rhombohedral La3Y2 in R-3m, no. 166; HSEsol; density of states N(E) averaged over approximately E_F ± 0.2 eV 1.032 states/eV per atom